Crystal; Space group; Case; Functional; one-dimensional root mean square displacement of lutetium atoms at 298 K (PBEsol) [angstrom]
Lu-Be compound LuBe₅; No. 191; element: Lu; PBEsol, harmonic; 0.067